DFT results

PBEsol+DMFT predicts that tetragonal F2 Mn2 O1 Sr2 Te2 (#139) (ε = -1.5% along [110], all other strain components zero) has a max. long-lived d moment (PM state) of 4.781 Bohr magnetons and a maximum short-time (τ = 0) d-shell moment of 4.804 Bohr magnetons. PBEsol+DMFT predicts that MnZnCo2Se4 (P-42m) has a max. long-lived d moment (PM state) of 4.654 Bohr magnetons and a maximum short-time (τ = 0) d-shell moment of 4.689 Bohr magnetons. PBEsol+DMFT predicts that VO (R-3m) has a max. long-lived d moment (PM state) of 0.518 Bohr magnetons, a maximum short-time (τ = 0) d-shell moment of 1.786 Bohr magnetons and a quasiparticle mass renormalization of 1.864. PBEsol+DMFT gives L10 MnPd (P4/mmm) (+1% biaxial strain in the (001) plane, other dimensions held) a max. long-lived d moment (PM state) of 3.995 Bohr magnetons and a maximum short-time (τ = 0) d-shell moment of 4.074 Bohr magnetons. PBEsol+DMFT predicts that body-centered cubic Nb (+0.75% strain applied along the [001] axis) has a max. long-lived d moment (PM state) of 0.150 Bohr magnetons, a maximum short-time (τ = 0) d-shell moment of 1.744 Bohr magnetons and a quasiparticle mass renormalization of 1.123. PBEsol+DMFT gives Ta3VGa4 (Cm) a max. long-lived d moment (PM state) of 0.274 Bohr magnetons, a maximum short-time (τ = 0) d-shell moment of 1.888 Bohr magnetons and a quasiparticle mass renormalization of 1.151. PBEsol+DMFT predicts that monoclinic ordered SrZr0.5Ti0.5O3 (#6) has a max. long-lived d moment (PM state) of 0.026 Bohr magnetons and a maximum short-time (τ = 0) d-shell moment of 1.200 Bohr magnetons. PBEsol+DMFT gives tetragonal Ga1 Nb4 Si1 (#97) a max. long-lived d moment (PM state) of 0.101 Bohr magnetons, a maximum short-time (τ = 0) d-shell moment of 1.741 Bohr magnetons and a quasiparticle mass renormalization of 1.108. PBEsol+DMFT gives RuSi2 (I4/mcm) a max. long-lived d moment (PM state) of 0.000 Bohr magnetons, a maximum short-time (τ = 0) d-shell moment of 1.419 Bohr magnetons and a quasiparticle mass renormalization of 1.063. PBEsol+DMFT gives orthorhombic Cr1 Hf2 N1 (#71) a max. long-lived d moment (PM state) of 0.824 Bohr magnetons, a maximum short-time (τ = 0) d-shell moment of 2.159 Bohr magnetons and a quasiparticle mass renormalization of 1.563. PBEsol+DMFT predicts that trigonal Nb2 Re1 S8 Zr1 (#156) has a max. long-lived d moment (PM state) of 0.260 Bohr magnetons, a maximum short-time (τ = 0) d-shell moment of 1.695 Bohr magnetons and a quasiparticle mass renormalization of 1.140. PBEsol+DMFT gives cubic Co4 Ni1 Ti1 (#216) (using the TiIrCo4 cell parameters) a max. long-lived d moment (PM state) of 0.597 Bohr magnetons, a maximum short-time (τ = 0) d-shell moment of 1.621 Bohr magnetons and a quasiparticle mass renormalization of 2.073. PBEsol+DMFT gives tetragonal Ca1 Lu2 Ru1 (#123) a max. long-lived d moment (PM state) of 0.030 Bohr magnetons, a maximum short-time (τ = 0) d-shell moment of 1.436 Bohr magnetons and a quasiparticle mass renormalization of 1.020. PBEsol+DMFT gives orthorhombic As4 Ir1 Ni1 Ru2 Sr2 (#21) a max. long-lived d moment (PM state) of 0.117 Bohr magnetons, a maximum short-time (τ = 0) d-shell moment of 1.470 Bohr magnetons and a quasiparticle mass renormalization of 1.141. PBEsol+DMFT gives tetragonal Co2 Pt1 Ti1 (#123) (under biaxial strain of -2.25% in the (001) plane) a max. long-lived d moment (PM state) of 0.450 Bohr magnetons, a maximum short-time (τ = 0) d-shell moment of 1.594 Bohr magnetons and a quasiparticle mass renormalization of 1.754. PBEsol+DMFT gives tetragonal ordered Ti0.5Zr0.5Zn (#123) (using the ScZrZn2 cell parameters) a max. long-lived d moment (PM state) of 0.249 Bohr magnetons, a maximum short-time (τ = 0) d-shell moment of 1.767 Bohr magnetons and a quasiparticle mass renormalization of 1.190. PBEsol+DMFT predicts that YCo2Ni2Sn (Cmmm) has a max. long-lived d moment (PM state) of 0.793 Bohr magnetons, a maximum short-time (τ = 0) d-shell moment of 1.575 Bohr magnetons and a quasiparticle mass renormalization of 2.258. PBEsol+DMFT gives tetragonal Mn1 P1 Pd5 (#123) a max. long-lived d moment (PM state) of 4.172 Bohr magnetons and a maximum short-time (τ = 0) d-shell moment of 4.242 Bohr magnetons. PBEsol+DMFT predicts that hexagonal S1 Ti1 (#187) has a max. long-lived d moment (PM state) of 0.027 Bohr magnetons, a maximum short-time (τ = 0) d-shell moment of 1.575 Bohr magnetons and a quasiparticle mass renormalization of 1.241. PBEsol+DMFT predicts that tetragonal Au1 Ni2 Sn1 (#123) has a max. long-lived d moment (PM state) of 0.074 Bohr magnetons, a maximum short-time (τ = 0) d-shell moment of 0.956 Bohr magnetons and a quasiparticle mass renormalization of 1.364. PBEsol+DMFT predicts that tetragonal Ca1 Co2 Sb1 Si1 (#107) (biaxially strained by +2.4% in the (001) plane, cell otherwise fixed) has a max. long-lived d moment (PM state) of 0.248 Bohr magnetons, a maximum short-time (τ = 0) d-shell moment of 1.388 Bohr magnetons and a quasiparticle mass renormalization of 1.445. PBEsol+DMFT gives alpha-VIr a max. long-lived d moment (PM state) of 0.284 Bohr magnetons, a maximum short-time (τ = 0) d-shell moment of 1.840 Bohr magnetons and a quasiparticle mass renormalization of 1.335. PBEsol+DMFT gives hexagonal Rh3 Sn1 (#194) (using the Ni3Sn cell parameters) a max. long-lived d moment (PM state) of 0.059 Bohr magnetons, a maximum short-time (τ = 0) d-shell moment of 1.191 Bohr magnetons and a quasiparticle mass renormalization of 1.117. PBEsol+DMFT gives HfRu2P2 (I4/mmm) a max. long-lived d moment (PM state) of 0.078 Bohr magnetons, a maximum short-time (τ = 0) d-shell moment of 1.426 Bohr magnetons and a quasiparticle mass renormalization of 1.059. PBEsol+DMFT gives cubic Cd1 Pd3 (#221) a max. long-lived d moment (PM state) of 0.045 Bohr magnetons, a maximum short-time (τ = 0) d-shell moment of 0.558 Bohr magnetons and a quasiparticle mass renormalization of 1.070. PBEsol+DMFT predicts that cubic N1 Ni8 (#225) has a max. long-lived d moment (PM state) of 0.581 Bohr magnetons, a maximum short-time (τ = 0) d-shell moment of 1.061 Bohr magnetons and a quasiparticle mass renormalization of 2.440. PBEsol+DMFT predicts that tetragonal Hf2 Ru1 W1 (#123) has a max. long-lived d moment (PM state) of 0.063 Bohr magnetons, a maximum short-time (τ = 0) d-shell moment of 1.468 Bohr magnetons and a quasiparticle mass renormalization of 1.025. PBEsol+DMFT gives tetragonal B2 Co2 La1 (#139) a max. long-lived d moment (PM state) of 0.051 Bohr magnetons, a maximum short-time (τ = 0) d-shell moment of 1.416 Bohr magnetons and a quasiparticle mass renormalization of 1.151. PBEsol+DMFT gives HfNbZn6 (P4/mmm) a max. long-lived d moment (PM state) of 0.182 Bohr magnetons, a maximum short-time (τ = 0) d-shell moment of 1.780 Bohr magnetons and a quasiparticle mass renormalization of 1.066. PBEsol+DMFT gives cubic B1 Ca1 Co3 (#221) a max. long-lived d moment (PM state) of 0.675 Bohr magnetons, a maximum short-time (τ = 0) d-shell moment of 1.483 Bohr magnetons and a quasiparticle mass renormalization of 2.571. PBEsol+DMFT predicts that tetragonal As2 Ni1 Pd1 Zn2 (#115) (-1.5% strain applied along the [100] axis) has a max. long-lived d moment (PM state) of 0.038 Bohr magnetons, a maximum short-time (τ = 0) d-shell moment of 0.949 Bohr magnetons and a quasiparticle mass renormalization of 1.102. PBEsol+DMFT predicts that tetragonal Co1 Hf1 Mo1 Ti1 (#99) has a max. long-lived d moment (PM state) of 0.299 Bohr magnetons, a maximum short-time (τ = 0) d-shell moment of 1.758 Bohr magnetons and a quasiparticle mass renormalization of 1.321.